Calculations on HF* → F* + H* on O-precovered Rh(111) (11.9 O/nm²) (periodic surface cell of 1.01 square nanometres) with rev-vdW-DF2 (remark: this method missed its lab check on clean surfaces' barriers) yield an activation barrier from the adsorbed reactant of 1.11 eV, a reverse activation barrier from the separately adsorbed products of 0.39 eV, an energy of the transition state relative to the gas-phase reactant of 0.93 eV and an energy of the transition state less that on the clean surface, both relative to the gas of 0.55 eV.

With transition-state theory on HSE06-D3(BJ)//r2SCAN+rVV10, we obtain for the reaction O-H* + Si(nBu)(OH)3 → O-Si(nBu)(OH)2* + H2O (Si(nBu)(OH)3 = butyltrihydroxysilane) on methyl-terminated amorphous SiO2 with residual OH (2.8 Si-CH3 and 1.4 OH per nm²), a model of SiOCH (in-plane cell area 1.45 nm², pressure of the gas 10 Pa) (remark: r2SCAN+rVV10 missed its lab check on sticking probabilities; one patch of a glass that a learned potential made; the slab may have a lower form; with estimated vibrations) a log10 of the net rate per site in s⁻¹, ignoring competing reactions (150 °C) of -6.7, a log10 of the net rate per site in s⁻¹, ignoring competing reactions (250 °C) of -6.1, a log10 of the net rate per site in s⁻¹, ignoring competing reactions (350 °C) of -5.6 and a log10 of the net rate per site in s⁻¹, ignoring competing reactions (450 °C) of -5.2.

Calculations on Cl at the coincidence interface of Rh(111) with Ti(0001) (one solute atom per 1.00 nm², matched at 16:13 surface cells, rotated by 13.9°, Ti strained by 1.6% and 1.6%) with RPBE (remark: not checked against measurements; an idealized interface, with no sites tried inside the Ti; a lower, rearranged form isn't counted) yield a segregation energy from a substitutional site in bulk Rh (negative if bound) (most stable site) of -0.77 eV.

With LAK on r2SCAN geometries, we obtain for a Ga atom (bonded to 4 O; 2.61 Å from the defect) at interstitial H (charge -1; as H on metal; nearest metals In at 1.9 Å, In at 2.2 Å, Ga at 2.6 Å, Ga at 2.6 Å and Zn at 2.8 Å) in InGaZnO4 (amorphous) (remark: such values missed their lab check; a learned potential made the glass; usually not the lowest form at this charge) a quadrupole coupling C_Q of ⁷¹Ga of -15.0 MHz.

Calculations on an isolated neutral Ne–Cs atom pair (lowest-lying state found, rV(r)/(Z_1Z_2) in atomic units) with scalar-relativistic r2SCAN (remark: not checked against measurements) yield a screening function (2 Å apart) of 0.000706, a screening function (2.2 Å apart) of 0.000372, a screening function (2.4 Å apart) of 0.000190, a screening function (2.6 Å apart) of 9.54e-05, a screening function (2.8 Å apart) of 4.83e-05 and a screening function (3 Å apart) of 2.58e-05.

With transition-state theory on rev-vdW-DF2//r2SCAN+rVV10, we obtain for the reaction C3H7O* + H* → iPrOH at a full inhibitor layer of isopropanol (bound by iPrOH + OH* → C3H7O* + H2O; 5.0 per nm²) on OH-terminated amorphous HfO2 (6.7 OH nm⁻²) (1.19 nm² periodic slab model) (remark: r2SCAN+rVV10 missed its lab check on layers' densities and losses; one patch of a glass that a learned potential made) a Arrhenius activation energy of the forward reaction (250 °C) of 0.38 eV, a log10 of the rate constant of the forward reaction in s⁻¹ (250 °C) of 9.5, a log10 of the reverse rate constant in s⁻¹ (250 °C) of 10.2, a Arrhenius activation energy of desorption of the gaseous product (250 °C) of 0.72 eV and a log10 of the rate constant of desorption of the gaseous product in s⁻¹ (250 °C) of 10.7.

With r2SCAN+rVV10, we obtain for 4H-SiC(0001), with one H on each top Si atom, after adsorbing 4.1 HF per nm² (in-plane supercell area: 0.98 nm2) (remark: a rebuilt layer, which a real surface needn't reach; from a provisional projection; on the hexagonally stacked one of this polytype's two terraces) a mean ICOHP of the intact back bonds to C before the modification (lifted surface Si bonded to 3 F of the added atoms) of -7.02 eV and a mean ICOHP of the intact back bonds to C after the modification (lifted surface Si bonded to 3 F of the added atoms) of -7.86 eV.

With HSE06 hybrid DFT, we obtain for carbon substituting for oxygen complexed with nitrogen substituting for oxygen (C_O–N_O) in α-Al2O3 (R-3c, rhombohedral) (charge 0, spin 1/2, about C1 symmetry, nucleus: O with 3 Al at 1.79 to 1.86 Å, 2.56 Å from the atom with the most spin) a net p spin on the atom (in its PAW sphere) of 0.031 electrons.

Calculations on the gas-phase dissociation SnH(OMe)2⁻ → SnH(OMe) + OCH3⁻ with ωB97M-V//ωB97X-D3(BJ) (remark: not checked against measurements) yield a dissociation energy at 0 K of 2.83 eV.

With HSE06 on r2SCAN geometries, we obtain for an O atom (bonded to 4 In; 2.67 Å from the defect) at an O vacancy (charge +2; the missing O was bonded to 1 In and 3 Zn; nearest metals Zn at 2.2 Å, Zn at 2.6 Å, In at 2.7 Å, Zn at 2.7 Å and Zn at 3.3 Å) in In-Ga-Zn oxide (amorphous, 3:1:1 metal atomic ratio) (remark: such values missed their lab check; a learned potential made the glass) a quadrupole coupling C_Q of ¹⁷O of 4.12 MHz.

Calculations on the reaction N-H* + PH3 → N-PH2* + H2 on amorphous Si3N4, surface groups: 4.3 NH2/nm² + 4.3 NH/nm² (in-plane cell area 1.16 nm², pressure of the gas 10 Pa) with transition-state theory on HSE06-D3(BJ)//r2SCAN+rVV10 (remark: r2SCAN+rVV10 missed its lab check on sticking probabilities; its edge-sharing tetrahedra may be unusually reactive; one patch of a glass that a learned potential made; the slab has a lower form) yield a log10 of the rate constant of the reaction from the adsorbed state in s⁻¹ (250 °C) of -11.3.

Calculations on an O atom (bonded to 3 In and 1 Zn; 2.40 Å from the defect) at an O vacancy (charge +2; the missing O was bonded to 3 In; nearest metals In at 2.3 Å, In at 2.6 Å, In at 2.6 Å, Zn at 2.9 Å and In at 2.9 Å) in In-Ga-Zn oxide (amorphous, 5:1:3 metal atomic ratio) with HSE06 on r2SCAN geometries (remark: such values missed their lab check; a learned potential made the glass) yield a quadrupole coupling C_Q of ¹⁷O of 2.03 MHz.

With r2SCAN+rVV10, we obtain for the reaction MoO2Cl* + H2 → MoHOCl(OH)* on non-crystalline TiO2 with 4.1 OH nm⁻², on which O-H* + MoO2Cl2 → O-MoO2Cl* + HCl has taken place (1.46 nm² periodic slab model) (remark: not checked against measurements; one patch of a glass that a learned potential made; the precursor's own reaction is doubtful) an activation barrier (from the adsorbed state) of 1.47 eV, a transition-state energy (relative to the separated reactants) of 1.42 eV and a reaction energy (from the separated reactants to the adsorbed products) of 0.04 eV.

With B2GP-PLYP-D3(BJ)//ωB97X-D3(BJ), we obtain for electron-induced heterolytic cleavage of gas-phase PdBr into the Pd cation and the Br anion (remark: not checked against measurements; includes a large, rough spin-orbit shift) a thermochemical threshold energy at 0 K of 7.42 eV.

With r2SCAN with half a core hole, we obtain for an O atom (neighbours Zn at 1.96 Å (which has 3 O), Zn at 1.97 Å (4 O), In at 2.11 Å (5 O), In at 2.16 Å (5 O); 2.71 Å from the defect) at an O vacancy (charge 0; the missing O was bonded to 2 In and 2 Zn; nearest metals Zn at 1.7 Å, In at 1.8 Å, In at 2.0 Å, Zn at 2.4 Å and Zn at 3.1 Å) in In-Ga-Zn oxide (amorphous, 5:1:6 metal atomic ratio) (broadening of 1 eV, energy axis shifted so the ZnO peak matches experiment) (remark: such values missed their lab check; a learned potential made the glass) a peak energy of the O K-edge absorption (5th of 5 peaks) of 546.0 eV.

With r2SCAN-D4/SMD//B3LYP-D4, we obtain for Si-Si bond scission (Si cluster model: Si(OH)3-SiH3, etchant: 2 × HF, solvent: water) (with 3 extra water molecules treated explicitly, 1 mol L⁻¹ preassembled etchant, via an associative pathway) (remark: this method missed its lab check) a Gibbs energy of the reactant complex relative to the separated reactants (25 °C) of 13.5 kJ/mol, a Gibbs energy of the first transition state relative to the separated reactants (Si-F forms, 25 °C) of 53.4 kJ/mol, a Gibbs energy of the intermediate relative to the separated reactants (adduct, 25 °C) of 24.9 kJ/mol, a Gibbs energy of the second transition state relative to the separated reactants (Si-Si breaks and H transfer, 25 °C) of 75.3 kJ/mol and a Gibbs energy of the product complex relative to the separated reactants (25 °C) of -107.4 kJ/mol.